With PBEsol ΔSCF on r2SCAN+rVV10 geometries, we obtain for a surface W atom (bonded to O and 10 W, and to S of the adsorbate; 1.1 Å below the adsorbate-free surface's top heavy atom) beside reacted EtSH (split into C2H5S (on W) and H (on W)) on (110) surface of tungsten with a 2×1 superstructure of oxygen in threefold hollows at half-monolayer coverage (coverage = 0.88/nm2) (remark: its lab check passed, but had no case like this; other products may be lower) a core-level W 4f7/2 binding energy (from the Fermi level, calibrated to one measured line) of 31.55 eV and a core-level W 4f7/2 binding-energy shift (relative to the substrate's own line) of 0.16 eV.